crystal	space group	system	functional	result	measured
4H-SiC	-	+1.5% [0001]/[1-100] shear strain	MGGAC	calculated direct band gap 4.136 eV	unstrained SiC (cubic, F-43m): smallest direct gap 6.0 eV (300 K)
ScTaN2O	Pmc2_1, No. 26	-	PBEsol	atomic volume 11.9 Å³ per atom	-
cubic perovskite SrSiO3	-	+1.5% strain applied along the [110] axis	LC-ωPBE	calculated direct band gap 11.00 eV	-
magnesium cadmium sulfide MgCd2S3	P-3m1, No. 164	ε_biax = -1.5% in the (0001) plane	r²SCAN+D4	atomic volume 18.9 Å³ per atom	-